Simulation summary

Crystal; Symmetry; Case; Method; Enthalpy of formation [eV per atom]
HRbSe2V2; P4/mmm; -; r2SCAN+rVV10; -1.01
AsLiMn; C2; -; DFT-r2SCAN; -0.33
KSe2Tl; I4/mcm; -; DFT-HSE06; -0.74
Au2Nb2W; I4/mmm; -; DFT-r2SCAN; -0.14
Cs2CuHgF6; I4/mmm; -; DFT-r2SCAN; -2.29
PbSn2F6; P-1; -; DFT-r2SCAN; -2.44
Rh3SeY; Pm-3m; no spin; DFT-r2SCAN; -0.25
B2C2Mg; Cmce; -; DFT-r2SCAN; -0.23
SbTi3; Fm-3m; -; DFT-PBE; -0.21
BeInAlTe4; I-4; -; DFT-r2SCAN; -0.50
BaC2Ni; Cmcm; -; r2SCAN+rVV10; -0.12
BO3Sb; Pna21; -; r2SCAN+D4; -1.96
antifluorite Be2Si; -; -; HSEsol; 0.25
Mo2Nb2O11; C2/m; -; DFT-r2SCAN; -2.43
As3Ba2Cu3K; P-62m; -; DFT-PBE; -0.61
Al2C2Ca; P-3m1; -; DFT-PBE; -0.22
Cu2Ti; I4/mmm; -; DFT-PBEsol; -0.11
double perovskite CoO6Sr2U; -; -; r2SCAN+U; -3.03
HgNi3O6; C2/m; -; DFT-r2SCAN; -0.88
As2MnO6; P-31m; -; DFT-r2SCAN; -1.53
Al5Cu3Y4; P2/m; -; DFT-r2SCAN; -0.46
CuLi5O3; Cccm; -; DFT-r2SCAN; -1.73
CrI6MnTl; P-31c; -; r2SCAN+U+rVV10; -0.54
Co2F7Li; C2/c; -; r2SCAN+U; -2.35